DFT results

VTaO4 (space group I-4m2), cadmium-on-vanadium substitution, 1 of 5 replaced; DFT-r2SCAN; substitution energy 3.17 eV
Zr3Ti3Sn2Si (space group P-62m), Mo substituting for Zr, 1 in 9; r2SCAN+rVV10 (remark: doubtful: it includes the strain energy of another functional's geometry); substitution energy 1.57 eV
YPd4Au3 (space group Pmma), platinum-on-gold substitution (site 2 of 3), 1 of 12 replaced; DFT-HSE06 (remark: doubtful: it includes the strain energy of another functional's geometry); substitution energy -0.04 eV
Sc5Ga2Si (space group Fmmm), magnesium-on-scandium substitution (11-fold site), 1 of 20 replaced; PET-OMAD-S (machine-learned potential); substitution energy 0.71 eV